DFT results

La2FePdGe4 in Amm2, orthorhombic, spins ferromagnetic
functional: LDA (VWN)
density of states within about 0.4 eV of the Fermi level: 0.771 states/eV per atom
spin polarisation near the Fermi level: -28.23 %
largest spin moment on one atom: 1.178 μB

Ta3Si in I-4, tetragonal
functional: PET-MAD-S 1.6 (machine-learned potential)
volume: 17 Å³ per atom

TiVNbN3 in P3m1, trigonal
functional: MACE-MPA-0 (machine-learned potential)
elastic constant C44: 179.5 GPa
Poisson's ratio (Hill average): 0.296
longitudinal speed of sound in a polycrystal: 7.991 km/s
transverse speed of sound in a polycrystal: 4.298 km/s
elastic Debye temperature: 671.0 K

InAsO4 (indium arsenate) in P2_1/c, monoclinic
functional: PBEsol
volume: 11 Å³ per atom